- HISr, ultrathin sheet: DFT-HSE06 CBM depth below vacuum 2.20 eV
- BaSrSeTe [R3m], (11-20) surface, 7.0 Å film: DFT-PBEsol CBM depth below vacuum 2.63 eV
- MoO2 [Fm-3m], (110) surface, 8.7 Å film: r²SCAN+D3(BJ)-ATM CBM depth below vacuum 3.39 eV
- hexagonal CsI3Mg [#194], (10-10) slab, 21.1 Å thin film: DFT-r2SCAN CBM depth below vacuum 1.68 eV
- rhombohedral AlAs5B2Ga2 [#160], (11-20) slab, 7.5 Å thin film: HSEsol CBM depth below vacuum 4.13 eV
- rhombohedral AlGa4PSb4 [#160], (11-20) slab, 4.2 Å thin film: DFT-PBEsol CBM depth below vacuum 3.83 eV
- tetragonal Ba2FO3Y [#129], (100) slab, 10.8 Å thin film: DFT-PBEsol CBM depth below vacuum 1.03 eV
- rhombohedral CaIMgSb [#166], ultrathin sheet, 1 monolayer: HSE06+D3 CBM depth below vacuum 3.48 eV
- trigonal Be2LiNaP2 [#164], (11-20) slab, 5.5 Å thin film: HSEsol CBM depth below vacuum 3.12 eV
- trigonal Cl6MgRbRh [#149], (11-20) slab, 6.2 Å thin film: HISS CBM depth below vacuum 5.27 eV
- monoclinic F7SrTa [#11], (010) slab, 7.2 Å thin film: DFT-PBEsol CBM depth below vacuum 3.49 eV
- orthorhombic Cu2GeS2Se [#44], (010) slab, 22.4 Å thin film: HISS CBM depth below vacuum 4.41 eV
- cubic F6GaY [#225], (001) slab, 12.2 Å thin film: DFT-PBEsol CBM depth below vacuum 3.35 eV
- Ag2S [P212121], (001) surface, 3.5 Å film: PBEsol+D3 CBM depth below vacuum 3.96 eV; vs experiment: Ag2S (P21/c): electron affinity 3.66 eV
- monoclinic F6HHgLi2 [#12], (100) slab, 11.2 Å thin film: DFT-HSE06 CBM depth below vacuum 8.13 eV
- FGeSr, thin (11-20)-oriented layer, film thickness ~8 Å, plane indexed on the ordered lattice, Sn replacing the outermost Ge atoms: BLYP CBM depth below vacuum 2.59 eV